DFT results

Formula; Space group; Method; Result
ordered TlBr₀.₅Cl₀.₅; Fm3̄m; r2SCAN+rVV10; "n-type DOS effective mass 0.48 mₑ; effective density of states in the conduction band at room temperature 8.4e+18 cm⁻³; CB1–CB2 separation 2.82 eV; hole eff. mass 0.43 mₑ; valence-band density-of-states effective mass 0.88 mₑ; valence band effective density of states Nv at room temperature 2.1e+19 cm⁻³"
lithium strontium germanide LiSr₂Ge₃; Pnnm; r²SCAN; density of states at the Fermi energy 0.18 per eV per atom
C₁₄H₁₂ClCoN₁₁; P2₁; r2SCAN+rVV10; net magnetic moment μ 0.0 μB per atom
UNiZn intermetallic; P6̄2m; r²SCAN; net magnetic moment μ 0.0 μB per atom